DFT results

formula & space group & case & theory & average volume per atom [Å³ per atom] \\
\hline
SiGe7 & P-4m2 & at 1.5 GPa & Tersoff (force field) & 21.9 \\
monoclinic Zr$_{2}$PtS$_{6}$ & C2/m, No. 12 & at a pressure of 6 GPa & HSE06+D3(BJ) & 18.0 \\